Computed values

| formula | symmetry | system | theory | remark | result |
|---|---|---|---|---|---|
| NbMo3Se8 | Pm | - | optB88-vdW | doubtful: it includes the strain energy of another functional's geometry | E_f -0.59 eV atom⁻¹ |
| rhombohedral VTaCSi | R3m | +2% [0001] uniaxial strain, lateral dimensions fixed | PBE | - | mean nearest-neighbour distance 2.245 Å; shortest bond length from C to its first coordination sphere 2.034 Å; first-shell C bond distance (max.) 2.180 Å |